First-principles data

Task: estimate the rSCAN result for InN (P63/mmc) (remark: doubtful: it includes the strain energy of another functional's geometry).
Answer: E − EWZ 366.1 meV/atom

Q: What does LDA give for GaP (R3̄m, no. 166)?
A: The E − EWZ is 114.7 meV/atom.

Q: What does PET-OMAD-S (machine-learned potential) give for GaN (P6₃/mmc, no. 194) (started as P63/mmc)?
A: The E − EWZ is 231.6 meV/atom.

Q: What does PBE give for CdS (P63/mmc)?
A: The E − EWZ is 177.3 meV/atom.

Q: What does rSCAN give for zinc-blende MgO?
A: The E − EWZ is 36.80 meV/atom.

Task: estimate the WC result for rock-salt AlP (Fm-3m) (remark: doubtful: it includes the strain energy of another functional's geometry).
Answer: E − EWZ 219.7 meV/atom

Q: What does PBEsol give for AlN (F-43m) (remark: doubtful: it includes the strain energy of another functional's geometry)?
A: The E − EWZ is 22.34 meV/atom.

Q: What does LDA (VWN) give for GaSb (remark: doubtful: it includes the strain energy of another functional's geometry)?
A: The E − EWZ is -12.28 meV/atom.

Q: What does PBEsol give for 4H-ZnS (started as P63mc (form 2)) (remark: doubtful: it includes the strain energy of another functional's geometry)?
A: The E − EWZ is -1.29 meV/atom.

Q: What does PBE give for BN (P6̄m2, no. 187) (remark: doubtful: it includes the strain energy of another functional's geometry)?
A: The E − EWZ is 2510 meV/atom.

Task: estimate the r2SCAN result for moissanite-6H (SiC) (started as P63mc) (remark: doubtful: it includes the strain energy of another functional's geometry).
Answer: E − EWZ -3.97 meV/atom

Task: estimate the r2SCAN result for zinc-blende BP.
Answer: E − EWZ -13.89 meV/atom